Q: What does DFT-r2SCAN give for orthorhombic La4Rh3Cu (Pmm2)?
A: The nearest-neighbour Rh–Cu distance is 2.70 Å and the nearest-neighbour La–Rh distance is 2.89 Å.